Calculated properties

formula & symmetry & functional & volume [Å³ per atom] \\
\hline
Ba2CaPt2 & P4/mbm & r²SCAN & 31 \\